compound	symmetry	system	method	remark	result
AlB2-type HfB2	P6/mmm	Fe substituting for Hf, 1 in 8	r2SCAN	doubtful	substitution energy 3.97 eV
LaScGa$_{6}$	P4/mmm	neutral interstitial N atom, 32-atom cell	r2SCAN+SOC	-	density of states within about 0.4 eV of the Fermi level 0.415 states/eV per atom
Y$_{2}$Co$_{3}$Ge	P6$_{3}$/mmc	neutral Co-on-Ge antisite defect, 36-atom cell, from the pure elements	PBEsol	doubtful: the cells may be in different spin or electronic states, so their differences needn't come from the stated change	formation energy 1.76 eV
K$_{2}$VBr$_{6}$	Fm$\bar{3}$m	neutral vacancy on the K sublattice, 36-atom cell	PBEsol+DMFT	-	largest lasting moment of a d shell in the paramagnet 0.953 μB; largest instantaneous moment of a d shell 1.732 μB